DFT results

r2SCAN run on Ta-Mn-Ir-Pt compound TaMnIrPt (Pmmm, #47), (111) facet, TaMnIrPt-terminated, with TaMnIrPt beneath finished: scalar surface stress ½ Tr f (positive if tensile) = 2.5 N/m
r2SCAN run on AgF (Pm-3m), (210) surface, ending in half a plane of F over Ag finished: scalar surface stress ½ Tr f (positive if tensile) = 0.7 N/m